{"compound": "hydroxylated m-ZrO2(-111) slab carrying 4.5 bridging OH per nm²", "system": "reaction C6H6N* + H2 → aniline + H* at a full inhibitor layer of aniline (bound by aniline + OH* → C6H6N* + H2O; 2.3 per nm²), 1.33 nm² cell", "method": "r2SCAN+rVV10", "length of the new H-Zr bond in the product [Å]": 1.95}